Computed values

CsCeHgBr6 (P312) by r²SCAN+rVV10 → mean atoms-in-molecules (AIM) charge on Cs 0.87 e, mean atoms-in-molecules (AIM) charge on Ce 1.99 e, mean atoms-in-molecules (AIM) charge on Hg 0.80 e, mean atoms-in-molecules (AIM) charge on Br -0.61 e